Relaxed structures from a DFT study of interstitial Mg at the perfect screw dislocation in BN (F-43m)

They can include metastable forms and reference structures, such as a clean host or a free molecule. Learned potentials proposed many of the starting structures, and made any amorphous part.

The defect in the perfect supercell (B288MgN288, charge -2), relaxed in r2SCAN:
577
Lattice="13.2641 -12.5055 0 13.2641 12.5055 0 0 0 10.2107" pbc="T T T"
B 13.265 -12.494 0
N 13.26 -10.933 0.001
B 14.729 -10.418 0.003
N 14.721 -8.858 0.004
N 10.311 -8.846 0
B 11.783 -8.33 0.001
B 16.195 -8.34 0.005
N 7.368 -6.764 -0.001
N 11.779 -6.768 0.001
N 16.182 -6.779 0.004
B 13.252 -6.25 0.001
B 17.668 -6.258 0.012
B 8.84 -6.245 0
N 8.841 -4.684 0.001
N 13.25 -4.687 0
N 17.619 -4.688 0.014
B 5.898 -4.163 0.001
B 10.313 -4.164 0.001
N 5.898 -2.604 0.002
N 10.316 -2.604 0.001
N 23.627 -2.549 0
B 2.946 -2.085 0.001
B 7.371 -2.082 0.003
B 11.79 -2.081 0
N 2.94 -0.531 0.003
N 7.371 -0.527 0.006
N 11.793 -0.521 0
N 20.622 -0.468 0.011
B 4.407 -0.015 0.005
B 8.846 -0.002 0.004
N 4.389 1.522 0.008
N 8.849 1.548 0.01
B 5.854 2.027 0.014
B 10.319 2.088 0.004
N 5.817 3.521 0.023
N 10.327 3.645 0.003
B 11.799 4.175 0
N 17.693 7.821 -0.001
N 14.746 9.903 -0.001
B 7.302 3.998 0.124
B 10.43 8.398 0.051
N 9.118 7.881 0.222
N 7.076 5.311 0.426
N 19.915 -4.735 1.218
B 12.521 -10.416 1.277
N 12.516 -8.853 1.278
N 16.913 -8.877 1.292
B 9.575 -8.328 1.276
B 13.988 -8.335 1.28
N 9.574 -6.766 1.277
N 13.98 -6.773 1.279
N 18.31 -6.79 1.345
B 15.454 -6.254 1.281
B 6.633 -6.245 1.276
B 11.046 -6.248 1.277
N 6.635 -4.684 1.277
N 11.046 -4.686 1.277
N 15.447 -4.689 1.281
B 8.106 -4.163 1.278
B 12.52 -4.166 1.276
B 16.924 -4.172 1.275
B 21.451 -4.176 1.289
N 3.689 -2.605 1.278
N 8.107 -2.605 1.279
N 12.523 -2.603 1.275
N 16.938 -2.598 1.27
N 21.383 -2.586 1.27
B 5.158 -2.085 1.28
B 9.581 -2.083 1.279
B 14 -2.082 1.273
B 18.425 -2.08 1.258
B 22.856 -2.072 1.267
N 0.739 -0.515 1.278
N 5.154 -0.533 1.283
N 9.584 -0.528 1.282
N 14.001 -0.518 1.273
N 18.418 -0.506 1.27
N 22.847 -0.501 1.274
B 2.205 -0.001 1.28
B 6.63 -0.012 1.288
B 11.056 0 1.278
B 15.477 0.003 1.27
B 19.894 0.022 1.273
B 24.318 0.01 1.274
N 6.626 1.526 1.296
N 2.196 1.558 1.282
N 11.06 1.559 1.279
N 15.478 1.568 1.271
N 19.891 1.587 1.277
N 24.314 1.575 1.276
B 8.123 2.03 1.319
B 3.666 2.072 1.285
B 12.532 2.086 1.275
B 16.951 2.091 1.271
B 21.367 2.098 1.275
N 12.54 3.645 1.276
N 16.953 3.655 1.272
N 21.367 3.661 1.276
B 5.118 4.139 1.293
B 9.58 4.156 1.284
B 14.009 4.171 1.273
B 18.424 4.178 1.274
N 9.622 5.709 1.292
N 14.022 5.733 1.275
N 18.427 5.74 1.274
B 11.086 6.249 1.289
B 15.486 6.257 1.274
N 11.157 7.826 1.315
N 15.492 7.819 1.276
B 12.576 8.339 1.294
B 16.956 8.341 1.276
N 12.551 9.913 1.279
B 14.008 10.427 1.277
N 8.135 3.528 1.351
B 6.538 6.147 1.404
N 17.669 -4.689 2.546
B 19.172 -4.186 2.513
N 14.73 -2.601 2.548
N 19.162 -2.607 2.529
B 16.211 -2.081 2.543
B 20.641 -2.083 2.535
N 16.209 -0.514 2.545
N 20.632 -0.507 2.547
B 13.267 0.001 2.55
B 17.686 0.006 2.543
B 22.105 0.006 2.547
N 17.685 1.574 2.547
B 14.742 2.087 2.548
B 19.158 2.097 2.549
N 14.748 3.649 2.548
B 16.218 4.174 2.548
N 16.224 5.736 2.55
B 8.846 6.242 2.547
B 11.798 10.423 2.55
B 13.261 -12.503 2.553
N 13.256 -10.939 2.555
B 14.727 -10.421 2.557
N 10.309 -8.85 2.553
N 14.718 -8.86 2.56
B 11.781 -8.333 2.554
B 16.189 -8.34 2.564
N 7.368 -6.765 2.552
N 11.777 -6.77 2.554
N 16.164 -6.776 2.574
B 13.25 -6.25 2.555
B 17.631 -6.259 2.578
B 8.839 -6.246 2.553
N 8.84 -4.685 2.554
N 13.248 -4.687 2.553
B 5.899 -4.164 2.554
B 10.312 -4.165 2.554
B 14.725 -4.167 2.551
N 5.898 -2.606 2.556
N 10.316 -2.606 2.555
N 23.594 -2.6 2.55
B 2.952 -2.081 2.555
B 7.371 -2.085 2.559
B 11.79 -2.083 2.552
N 2.947 -0.521 2.557
N 7.372 -0.534 2.564
N 11.793 -0.523 2.553
N 25.056 -0.514 2.552
B 4.419 -0.001 2.558
B 8.852 -0.017 2.57
N 8.859 1.52 2.583
N 4.414 1.556 2.561
N 13.27 1.563 2.55
N 22.103 1.575 2.551
B 5.894 2.075 2.563
B 10.326 2.074 2.562
B 23.575 2.091 2.552
N 5.886 3.632 2.569
N 10.334 3.63 2.562
N 19.159 3.661 2.551
B 7.379 4.141 2.588
B 11.803 4.163 2.555
B 20.631 4.178 2.551
N 7.362 5.714 2.648
N 11.826 5.723 2.559
B 13.288 6.252 2.555
B 17.692 6.26 2.551
N 8.861 7.812 2.585
N 13.309 7.818 2.563
N 17.695 7.821 2.553
B 10.347 8.332 2.557
B 14.76 8.34 2.557
N 14.751 9.905 2.555
B 12.519 -10.419 3.83
N 12.515 -8.855 3.832
N 16.936 -8.86 3.838
B 9.574 -8.331 3.829
B 13.986 -8.335 3.834
N 9.573 -6.768 3.829
N 13.976 -6.772 3.835
N 18.401 -6.776 3.847
B 15.449 -6.252 3.836
B 6.633 -6.245 3.828
B 11.044 -6.249 3.83
N 6.635 -4.684 3.83
N 11.044 -4.687 3.829
N 15.456 -4.686 3.825
N 19.893 -4.687 3.808
B 8.106 -4.164 3.831
B 12.516 -4.166 3.828
B 16.944 -4.165 3.817
B 21.382 -4.176 3.818
N 3.692 -2.601 3.831
N 8.108 -2.607 3.834
N 12.522 -2.603 3.828
N 16.942 -2.598 3.816
N 21.374 -2.598 3.819
B 5.162 -2.08 3.833
B 9.583 -2.087 3.836
B 13.998 -2.081 3.824
B 18.426 -2.084 3.809
B 22.847 -2.086 3.822
N 0.738 -0.517 3.83
N 5.16 -0.521 3.835
N 9.587 -0.534 3.841
N 14 -0.518 3.825
N 18.421 -0.512 3.815
N 22.844 -0.513 3.825
B 2.209 0.003 3.832
B 6.635 -0.001 3.838
B 11.06 -0.004 3.833
B 15.475 0.005 3.821
B 19.897 0.005 3.82
B 24.314 0.002 3.827
N 2.204 1.564 3.834
N 6.634 1.555 3.842
N 11.066 1.552 3.834
N 15.477 1.569 3.823
N 19.894 1.576 3.823
N 24.312 1.569 3.828
B 3.68 2.086 3.836
B 8.115 2.072 3.848
B 12.536 2.081 3.829
B 16.95 2.092 3.822
B 21.367 2.092 3.826
N 12.545 3.64 3.828
N 16.953 3.656 3.824
N 21.366 3.658 3.827
B 5.153 4.17 3.84
B 9.594 4.158 3.832
B 14.014 4.168 3.826
B 18.424 4.179 3.825
N 9.601 5.717 3.821
N 14.027 5.73 3.826
N 18.428 5.741 3.827
B 11.073 6.245 3.822
B 15.491 6.256 3.827
N 11.083 7.813 3.828
N 15.499 7.82 3.83
B 12.55 8.336 3.828
B 16.96 8.342 3.83
N 12.539 9.903 3.828
B 14.006 10.424 3.829
N 8.117 3.626 3.857
B 6.636 6.248 3.857
B 13.261 -12.503 5.105
N 13.258 -10.938 5.106
B 14.732 -10.418 5.109
N 10.309 -8.851 5.105
N 14.725 -8.857 5.11
B 11.78 -8.333 5.107
B 16.203 -8.334 5.112
N 7.368 -6.765 5.104
N 11.776 -6.77 5.107
N 16.189 -6.772 5.11
B 13.247 -6.25 5.107
B 17.672 -6.25 5.109
B 8.839 -6.246 5.106
N 8.841 -4.685 5.107
N 13.244 -4.686 5.101
N 17.666 -4.683 5.088
B 5.9 -4.162 5.107
B 10.313 -4.166 5.107
B 14.718 -4.165 5.095
B 19.158 -4.16 5.081
N 5.9 -2.602 5.108
N 10.317 -2.607 5.11
N 14.727 -2.599 5.097
N 19.154 -2.589 5.084
N 23.589 -2.602 5.098
B 2.952 -2.079 5.106
B 7.372 -2.08 5.11
B 11.79 -2.083 5.106
B 16.207 -2.076 5.093
B 20.637 -2.081 5.098
N 2.949 -0.517 5.108
N 7.373 -0.522 5.113
N 11.794 -0.523 5.108
N 16.207 -0.51 5.094
N 20.631 -0.507 5.096
N 25.055 -0.516 5.103
B 4.423 0.005 5.11
B 8.848 -0.002 5.116
B 13.268 0.001 5.104
B 17.684 0.013 5.091
B 22.105 0.005 5.101
N 4.419 1.565 5.112
N 8.851 1.554 5.12
N 13.272 1.562 5.104
N 17.684 1.578 5.095
N 22.103 1.574 5.101
B 5.897 2.089 5.116
B 10.328 2.078 5.109
B 14.744 2.087 5.101
B 19.158 2.098 5.097
B 23.575 2.089 5.104
N 5.894 3.646 5.117
N 10.336 3.629 5.103
N 14.75 3.649 5.101
N 19.159 3.661 5.1
B 7.376 4.17 5.121
B 11.806 4.162 5.101
B 16.219 4.174 5.101
B 20.631 4.178 5.102
N 7.373 5.732 5.102
N 11.822 5.723 5.092
N 16.227 5.737 5.102
B 8.861 6.245 5.084
B 13.287 6.252 5.097
B 17.694 6.26 5.103
N 8.855 7.815 5.063
N 13.297 7.817 5.097
N 17.697 7.822 5.105
B 10.335 8.332 5.092
B 14.756 8.34 5.102
N 14.749 9.905 5.104
B 11.793 10.421 5.103
B 19.896 -6.24 6.347
N 19.881 -4.669 6.342
B 21.399 -4.181 6.349
N 9.624 5.695 6.334
B 12.52 -10.417 6.382
N 12.516 -8.854 6.382
N 16.939 -8.857 6.388
B 9.574 -8.328 6.38
B 13.989 -8.335 6.384
N 9.573 -6.766 6.382
N 13.979 -6.773 6.381
N 18.404 -6.77 6.378
B 15.453 -6.252 6.379
B 6.634 -6.245 6.381
B 11.045 -6.248 6.383
N 6.636 -4.683 6.382
N 11.046 -4.686 6.383
N 15.434 -4.685 6.362
B 8.107 -4.163 6.383
B 12.518 -4.165 6.38
B 16.902 -4.164 6.351
N 3.692 -2.6 6.382
N 8.108 -2.603 6.385
N 12.523 -2.603 6.381
N 16.929 -2.589 6.36
N 21.375 -2.593 6.372
B 5.162 -2.078 6.384
B 9.582 -2.081 6.386
B 13.999 -2.081 6.377
B 18.413 -2.053 6.356
B 22.844 -2.083 6.379
N 0.739 -0.515 6.381
N 5.161 -0.518 6.386
N 9.584 -0.522 6.389
N 14.002 -0.518 6.378
N 18.412 -0.491 6.36
N 22.844 -0.508 6.376
B 2.21 0.005 6.384
B 6.635 0.006 6.389
B 11.058 0.002 6.386
B 15.477 0.005 6.375
B 19.892 0.026 6.367
B 24.314 0.004 6.38
N 2.206 1.566 6.385
N 6.634 1.564 6.391
N 11.062 1.559 6.386
N 15.479 1.569 6.377
N 19.891 1.589 6.369
N 24.313 1.572 6.38
B 3.682 2.09 6.388
B 8.111 2.091 6.395
B 12.535 2.085 6.381
B 16.951 2.092 6.375
B 21.367 2.098 6.376
N 8.114 3.645 6.395
N 12.543 3.644 6.378
N 16.954 3.656 6.377
N 21.367 3.662 6.378
B 5.156 4.178 6.392
B 9.598 4.158 6.373
B 14.013 4.17 6.377
B 18.424 4.178 6.378
N 14.029 5.733 6.372
N 18.428 5.741 6.38
B 11.088 6.248 6.358
B 15.49 6.257 6.376
N 11.112 7.816 6.35
N 15.494 7.821 6.378
B 12.554 8.337 6.367
B 16.958 8.344 6.381
N 12.54 9.906 6.376
B 14.005 10.426 6.38
N 8.969 7.746 7.46
N 17.587 -4.674 7.596
B 19.046 -4.097 7.585
N 23.588 -2.594 7.648
N 19.128 -2.542 7.614
B 16.208 -2.079 7.646
N 16.209 -0.512 7.65
N 20.621 -0.466 7.631
B 17.685 0.013 7.647
N 11.845 5.734 7.632
N 7.371 5.752 7.562
B 8.901 6.257 7.581
B 13.293 6.257 7.643
N 13.296 7.822 7.648
B 10.342 8.325 7.619
B 13.261 -12.501 7.657
N 13.258 -10.936 7.658
B 14.73 -10.418 7.66
N 14.723 -8.858 7.66
N 10.311 -8.846 7.657
B 11.783 -8.33 7.658
B 16.199 -8.337 7.665
N 7.369 -6.764 7.657
N 11.779 -6.768 7.659
N 16.178 -6.776 7.654
B 13.252 -6.25 7.659
B 17.653 -6.251 7.654
B 8.84 -6.245 7.658
N 8.841 -4.684 7.659
N 13.248 -4.687 7.656
B 5.899 -4.162 7.658
B 10.314 -4.164 7.659
B 14.721 -4.167 7.651
N 5.899 -2.602 7.66
N 10.317 -2.604 7.66
N 14.729 -2.601 7.652
B 2.951 -2.079 7.658
B 7.372 -2.08 7.661
B 11.791 -2.081 7.659
B 20.638 -2.036 7.656
N 2.949 -0.517 7.66
N 7.372 -0.522 7.662
N 11.794 -0.52 7.66
N 25.058 -0.509 7.654
B 4.422 0.005 7.663
B 8.846 0.005 7.666
B 13.268 0.003 7.657
B 22.106 0.024 7.651
N 4.418 1.564 7.665
N 8.847 1.565 7.669
N 13.271 1.564 7.657
N 17.685 1.578 7.651
N 22.105 1.588 7.652
B 5.896 2.092 7.67
B 10.322 2.091 7.663
B 14.743 2.088 7.655
B 19.158 2.099 7.651
B 23.578 2.097 7.656
N 10.33 3.645 7.658
N 5.891 3.65 7.67
N 14.748 3.651 7.654
N 19.159 3.662 7.654
B 7.362 4.198 7.673
B 11.805 4.173 7.653
B 16.218 4.175 7.654
B 20.631 4.18 7.655
N 16.224 5.737 7.654
B 17.692 6.26 7.656
N 17.694 7.822 7.657
B 14.752 8.342 7.654
N 14.749 9.907 7.655
B 11.789 10.425 7.655
B 19.796 -6.058 8.728
N 19.543 -4.604 8.814
B 12.523 -10.411 8.934
N 16.928 -8.866 8.941
N 12.518 -8.85 8.935
B 9.575 -8.327 8.934
B 13.99 -8.334 8.937
N 9.574 -6.765 8.934
N 13.982 -6.772 8.935
N 18.383 -6.784 8.93
B 15.457 -6.254 8.936
B 6.633 -6.244 8.934
B 11.047 -6.247 8.935
N 6.635 -4.684 8.935
N 11.047 -4.685 8.935
N 15.444 -4.688 8.93
B 8.106 -4.162 8.935
B 12.52 -4.165 8.934
B 16.916 -4.169 8.918
N 3.69 -2.603 8.934
N 8.108 -2.603 8.937
N 12.524 -2.603 8.934
N 16.935 -2.597 8.922
N 21.371 -2.384 8.924
B 5.16 -2.081 8.936
B 9.581 -2.081 8.937
B 14 -2.082 8.931
B 18.418 -2.067 8.915
B 22.836 -2.039 8.928
N 0.739 -0.514 8.933
N 5.157 -0.525 8.938
N 9.584 -0.523 8.938
N 14.002 -0.518 8.931
N 18.416 -0.498 8.924
N 22.866 -0.468 8.928
B 2.206 0.002 8.936
B 6.634 0 8.939
B 11.057 0.004 8.937
B 15.477 0.004 8.929
B 19.895 0.025 8.926
B 24.322 0.025 8.931
N 6.628 1.55 8.942
N 2.2 1.562 8.937
N 11.06 1.562 8.937
N 15.478 1.569 8.93
N 19.893 1.588 8.929
N 24.32 1.586 8.932
B 3.672 2.08 8.941
B 8.106 2.096 8.948
B 12.532 2.088 8.934
B 16.951 2.092 8.929
B 21.368 2.1 8.931
N 12.54 3.649 8.932
N 16.953 3.656 8.931
N 21.367 3.663 8.932
B 9.594 4.194 8.945
B 14.009 4.173 8.931
B 18.424 4.178 8.931
N 9.703 5.747 8.873
N 14.023 5.735 8.929
N 18.427 5.74 8.932
B 11.117 6.264 8.904
B 15.486 6.258 8.931
N 11.108 7.834 8.921
N 15.491 7.821 8.931
B 12.55 8.346 8.924
B 16.955 8.342 8.933
N 12.545 9.915 8.929
B 14.005 10.427 8.931
Mg 21.328 -4.259 8.986
N 8.099 3.663 8.965
B 5.154 4.163 8.956
B 7.627 6.179 9.792
B 14.724 -4.168 10.209
B 19.089 -4.165 10.152
N 14.73 -2.602 10.207
N 19.145 -2.58 10.195
B 16.21 -2.082 10.203
B 20.642 -2.039 10.187
N 16.21 -0.514 10.204
N 25.069 -0.495 10.21
B 13.267 0.003 10.208
B 17.687 0.009 10.203
B 22.107 0.023 10.206
N 13.27 1.565 10.209
N 17.685 1.576 10.206
N 22.105 1.587 10.209
B 14.742 2.088 10.207
B 19.158 2.098 10.207
B 23.578 2.098 10.209
N 14.746 3.651 10.207
N 19.159 3.661 10.208
B 16.217 4.175 10.207
B 20.631 4.179 10.209
N 11.826 5.732 10.208
N 16.223 5.737 10.208
B 13.283 6.257 10.209
B 17.69 6.26 10.209
B 9.103 6.413 10.177
N 13.295 7.821 10.209
B 14.75 8.34 10.208
B 11.808 10.45 10.207
